DFT (PBE) gives Al$_3$Be$_5$B$_4$ (P-43m, no. 215) a compression modulus of 142 GPa.
r2SCAN+rVV10 predicts that AlMn$_4$CsAs$_4$ (I-4m2, no. 119) has a crystal density of 4.91 g/cm^3, an E$_{compound}$ − E$_{competing}$ phases of 73 meV per atom and a cohesive energy of the solid of 3.57 eV atom⁻¹.
r2SCAN meta-GGA predicts that Ga$_2$Co$_3$Y (P6/mmm, no. 191) has an enthalpy of formation of -0.31 eV atom⁻¹.
DFT (PBE) predicts that Fe$_4$KSe$_4$ (Amm2, no. 38) (compare: mixture) has a PBE-optimized volume of 23.83 A^3/atom, a GGA-PBE formation energy E$_{form}$ of -0.444 eV atom⁻¹ and a PBE maximum on-site magnetic moment of 2.73 Bohr magnetons.